compound	space group	case	method	result
In2GaAlO6	R3	-1.5% uniaxial strain along [11-20]	PBEsol	energy relative to the unstrained structure 2.006 meV/atom; axial stress under uniaxial loading (tensile positive) -3.826 GPa
S2W	No. 14	uniaxial strain ∥ [001]: -3%	PET-OMAD-S (machine-learned potential)	energy relative to the unstrained structure 5.777 meV/atom; axial stress under uniaxial loading (tensile positive) -4.433 GPa
MoO5W	No. 38	+2.4% equibiaxial strain in (001)	SevenNet-0 (machine-learned potential)	energy relative to the unstrained structure 17.91 meV/atom; mean in-plane stress (negative in compression) 8.141 GPa
wurtzite AlSb	No. 186	-1% equibiaxial strain in (11-20)	SevenNet-l3i5 (machine-learned potential)	energy relative to the unstrained structure 1.377 meV/atom; mean in-plane stress (negative in compression) -0.735 GPa
AsCoPdSb	No. 25	(001) plane strained biaxially by +2.4%, remaining dimensions unchanged	PBEsol	energy relative to the unstrained structure 17.67 meV/atom; mean in-plane stress (negative in compression) 6.661 GPa
MoSSe	No. 187	-1% equibiaxial strain in (0001)	PBE+D3(BJ)	energy relative to the unstrained structure 3.160 meV/atom; mean in-plane stress (negative in compression) -2.613 GPa
ordered ZnS0.5Se0.25Te0.25	No. 25	-1% equibiaxial strain in (010)	PBEsol	energy relative to the unstrained structure 1.901 meV/atom; mean in-plane stress (negative in compression) -1.261 GPa
CoNiPdPt	No. 6	+1% equibiaxial strain in (001)	EAM (force field)	energy relative to the unstrained structure 1.020 meV/atom; mean in-plane stress (negative in compression) 1.250 GPa
monoclinic HNaO	-	uniaxial strain ∥ [010]: -1.5%	PBEsol	energy relative to the unstrained structure 0.666 meV/atom; axial stress under uniaxial loading (tensile positive) -1.313 GPa
Co2NiCu2	R3m	-0.5% biaxial strain in the (0001) plane	EAM (force field)	energy relative to the unstrained structure 0.582 meV/atom; mean in-plane stress (negative in compression) -1.665 GPa
GeN4Si2	No. 11	+3% equibiaxial strain in (001)	PET-OMat-S (machine-learned potential)	energy relative to the unstrained structure 24.42 meV/atom; mean in-plane stress (negative in compression) 11.07 GPa
Li3Mn3O8Sb	No. 12	+1.2% equibiaxial strain in (001)	MACE-MPA-0 (machine-learned potential)	energy relative to the unstrained structure 1.748 meV/atom; mean in-plane stress (negative in compression) 2.042 GPa